| formula | space group | case | experiment | theory | remark | result |
|---|---|---|---|---|---|---|
| ordered Hg₀.₅Zn₀.₅Se₀.₅Te₀.₅ | P3m1 | +1.5% isotropic strain within the (112̄0) plane | - | DFT-PBEsol | - | lowest zone-centre optic mode frequency (negative when imaginary) 31.88 cm^-1 |
| ordered CdSn₀.₅Si₀.₅O₃ | R3 | - | - | MACE-MPA-0 (machine-learned potential) | - | lowest zone-centre optic mode frequency (negative when imaginary) 101.0 cm^-1 |
| Ni₃Cu₃Al₂ intermetallic | R3̄m | - | - | PET-OMat-S (machine-learned potential) | - | lowest zone-centre optic mode frequency (negative when imaginary) 98.24 cm^-1 |
| 1T-SnSe₂ | P3̄m1 | -1.5% biaxial strain parallel to (0001), zero out-of-plane strain | - | PBE+D3(BJ) | - | lowest zone-centre optic mode frequency (negative when imaginary) 125.3 cm^-1 |
| HfSSe | P3m1 | - | - | SevenNet-l3i5+D3(BJ) (machine-learned potential) | - | lowest zone-centre optic mode frequency (negative when imaginary) 114.3 cm^-1 |
| ordered Cd₀.₅Hg₀.₅S₀.₅Se₀.₅ | R3m | [0001] axis strained by -1.5%, remaining dimensions unchanged | - | DFT-PBEsol | - | lowest zone-centre optic mode frequency (negative when imaginary) 26.15 cm^-1 |
| FePtNi₆ intermetallic | P4/mmm | - | - | PET-OMat-S (machine-learned potential) | - | lowest zone-centre optic mode frequency (negative when imaginary) 115.9 cm^-1 |
| BaGa5 | P6/mmm | - | - | DFT-PBE | - | lowest zone-centre optic mode frequency (negative when imaginary) 18.50 cm^-1 |
| ordered Hf₀.₅Zr₀.₅ | P6̄m2 | +3% isotropic strain within the (0001) plane | - | DFT-PBE | - | lowest zone-centre optic mode frequency (negative when imaginary) 85.82 cm^-1 |
| ordered In₀.₅Ga₀.₂₅Al₀.₂₅P | Cm | -3% biaxial strain parallel to (001), zero out-of-plane strain | - | DFT-PBEsol | - | lowest zone-centre optic mode frequency (negative when imaginary) 46.38 cm^-1; average ε∞ 9.945; orientationally averaged refractive index in the long-wavelength limit 3.154 |
| Hg2SSe | Cm | - | - | Stillinger-Weber (force field) | - | lowest zone-centre optic mode frequency (negative when imaginary) 48.65 cm^-1 |
| Ca₂ZnO₂Cl₂ | I4/mmm | external pressure of 10 GPa | - | PET-OMAD-S (machine-learned potential) | - | lowest zone-centre optic mode frequency (negative when imaginary) 121.0 cm^-1 |
| Al₂AsN | P4/mmm | [100] axis strained by -4.5%, remaining dimensions unchanged | - | PBE+D3(BJ) | - | lowest zone-centre optic mode frequency (negative when imaginary) -324.7 cm^-1 |
| ordered MgSe₀.₇₅Te₀.₂₅ | P3m1 | - | - | PET-MAD-S 1.6 (machine-learned potential) | - | lowest zone-centre optic mode frequency (negative when imaginary) 36.54 cm^-1 |
| alpha-Zr | - | - | - | DFT-PBEsol | - | lowest zone-centre optic mode frequency (negative when imaginary) 67.21 cm^-1 |
| Ta₃Mo intermetallic | P4/mmm | -2.25% isotropic strain within the (001) plane | - | DFT (LDA) | - | lowest zone-centre optic mode frequency (negative when imaginary) 134.0 cm^-1 |
| lithium gallium fluoride LiGaF₄ | R3̄m | - | - | DFT-PBE | - | lowest zone-centre optic mode frequency (negative when imaginary) -82.97 cm^-1 |
| GeTi₂O₆ | C2 | - | - | MACE-MPA-0+D3(BJ) (machine-learned potential) | - | lowest zone-centre optic mode frequency (negative when imaginary) 91.80 cm^-1 |
| lithium tantalum oxide LiTaO₃ | P4/mbm | - | LiTaO3 (R3c): electronic permittivity 4.5 (single crystal, in the basal plane, 300 K, infrared reflectivity fit), refractive index 2.176 (single crystal, n0), size of the birefringence 0.002 (stoichiometric composition) | DFT-PBEsol | - | lowest zone-centre optic mode frequency (negative when imaginary) -194.6 cm^-1; average ε∞ 5.463; orientationally averaged refractive index in the long-wavelength limit 2.337; signed birefringence (nε − nω) 0.002 |
| NiAl₂ intermetallic | P3̄m1 | - | - | EAM (force field) | doubtful: it relaxed to a cell whose proportions differ from the given one's by over 8% | lowest zone-centre optic mode frequency (negative when imaginary) 109.6 cm^-1 |
| LiGaAsCl | I212121 | +2% biaxial strain in the (010) plane | - | PET-MAD-S 1.6+D3(BJ) (machine-learned potential) | - | lowest zone-centre optic mode frequency (negative when imaginary) 66.54 cm^-1 |
| SiGeO4 | I41md | -2% uniaxial strain along [001] | - | rigid-ion Morse (force field) | - | lowest zone-centre optic mode frequency (negative when imaginary) 151.3 cm^-1 |
| ordered AlAs₀.₅Sb₀.₅ | P4̄m2 | - | - | DFT-PBE | - | lowest zone-centre optic mode frequency (negative when imaginary) 69.19 cm^-1 |
| B₄N₃As | P6̄m2 | - | - | GFN1-xTB (tight binding) | doubtful: it relaxed to a cell whose proportions differ from the given one's by over 8% | lowest zone-centre optic mode frequency (negative when imaginary) -715.4 cm^-1 |